Calculated properties

According to HSE06, CaZn2La (Fm-3m) (remark: doubtful) has an average Fermi velocity of 4.966 10⁵ m/s.

According to HSE06, TaZr$_{2}$ (I4/mmm) (remark: doubtful) has an average Fermi velocity of 3.261 10⁵ m/s.

According to HSE06, ordered In$_{0.5}$Ga$_{0.5}$Te (P4/mmm) (pressurized to 6 GPa) (remark: doubtful) has an average Fermi velocity of 8.383 10⁵ m/s.

At the TM level, MgMoRh$_{2}$ (P4/mmm) (remark: doubtful) shows an average Fermi velocity of 4.909 10⁵ m/s.

At the HSE06 level, body-centered cubic V (uniaxial strain ∥ [111]: -0.75%) shows an average Fermi velocity of 5.233 10⁵ m/s.

According to LDA, L12 CrPt$_{3}$ (Pm$\bar{3}$m) (+1.5% equibiaxial strain in (001), other strain components zero) (remark: doubtful) has an average Fermi velocity of 2.918 10⁵ m/s.

According to v2-sregTM, L12 Pt$_{3}$Ag (under uniaxial strain of +1.6% in the [001] direction, other dimensions fixed) has an average Fermi velocity of 4.177 10⁵ m/s.

At the SOGGA level, In$_{2}$Al (P4/mmm) (remark: doubtful) shows an average Fermi velocity of 10.11 10⁵ m/s.

According to HSE06, Zr$_{2}$NiIn (P4/mmm) has an average Fermi velocity of 3.383 10⁵ m/s, a Hill shear modulus of 23.85 GPa, a Young's modulus (Voigt–Reuss–Hill average) of 67.01 GPa, a C$_{11}$ of 134.8 GPa, a C$_{12}$ of 119.2 GPa and a C$_{13}$ of 95.77 GPa.

According to AM05, Mn2AlGe (I4mm) (+2% uniaxial strain along [110]) has an average Fermi velocity of 1.975 10⁵ m/s, an E$_{strain}$ of 3.942 meV/atom and an applied uniaxial stress (σ > 0 for tension) of 4.990 GPa.

At the r2SCAN level, kotulskite (PdTe) (under uniaxial strain of +2.4% in the [1$\bar{1}$00] direction, other dimensions fixed) (remark: doubtful) shows an average Fermi velocity of 5.696 10⁵ m/s.

According to HSE06, Ti$_{2}$VAu (P4/mmm) has an average Fermi velocity of 4.094 10⁵ m/s.

At the HSE06 level, Sr$_{2}$CuSi (R3m) (remark: doubtful) shows an average Fermi velocity of 4.062 10⁵ m/s.

According to HSE06, AuCu (Pm$\bar{3}$m) (remark: doubtful) has an average Fermi velocity of 15.56 10⁵ m/s.

According to r2SCAN, NbZn (P21/m) (on the lattice of MoZn) (remark: doubtful) has an average Fermi velocity of 3.723 10⁵ m/s.

At the WC level, Zn$_{2}$Ga (P$\bar{3}$m1) shows an average Fermi velocity of 12.25 10⁵ m/s.

At the r2SCAN level, BaSrPdZn (R3m) (constrained to the BaSrPdAl lattice) (remark: doubtful) shows an average Fermi velocity of 3.311 10⁵ m/s.

According to LDA, PtSb$_{2}$ (Fm$\bar{3}$m) (remark: doubtful) has an average Fermi velocity of 7.229 10⁵ m/s.

At the PBEsol+SOC level, BaPtCuZn (R3m) (remark: doubtful) shows an average Fermi velocity of 4.507 10⁵ m/s.

At the rVV10 level, Ca$_{2}$InSn (P4/mmm) (remark: doubtful) shows an average Fermi velocity of 6.439 10⁵ m/s.

At the PBEsol level, InBi (P4/nmm) ([100], [001] shear strain component = +2.25%) shows an average Fermi velocity of 6.512 10⁵ m/s, an E$_{strain}$ of 1.458 meV/atom and a τ of 0.692 GPa.

According to HSE06, AuSn (I4/mmm) (remark: doubtful) has an average Fermi velocity of 12.14 10⁵ m/s.

At the PBEsol level, Sc2InTe (R3m) (remark: doubtful) shows an average Fermi velocity of 2.857 10⁵ m/s.

At the r2SCAN level, Y$_{2}$InS (R$\bar{3}$m) (constrained to the Sc$_{2}$InS lattice) (remark: doubtful) shows an average Fermi velocity of 4.876 10⁵ m/s.

According to rMS-RPBEl, RhCu$_{3}$ (Pmm2) (remark: doubtful) has an average Fermi velocity of 3.646 10⁵ m/s.

According to TM, W$_{3}$V (P4/mmm) has an average Fermi velocity of 6.896 10⁵ m/s.

According to r2SCAN, MgCd$_{2}$Sn (P4/mmm) (remark: doubtful) has an average Fermi velocity of 11.88 10⁵ m/s.

At the r2SCAN-L level, W2RuNi (Pmm2) shows an average Fermi velocity of 3.427 10⁵ m/s.

At the HSEsol level, ordered W$_{0.5}$Mo$_{0.5}$Al (Pm) (constrained to the WMoNi$_{2}$ lattice) (remark: doubtful) shows an average Fermi velocity of 5.896 10⁵ m/s.

At the WC level, ScRhNiZn (F-43m) shows an average Fermi velocity of 3.438 10⁵ m/s.

According to rev-vdW-DF2, 1T-PdSe$_{2}$ (remark: doubtful) has an average Fermi velocity of 5.322 10⁵ m/s.

At the LDA level, Ir$_{3}$Ru (Pm$\bar{3}$m) (remark: doubtful) shows an average Fermi velocity of 6.598 10⁵ m/s.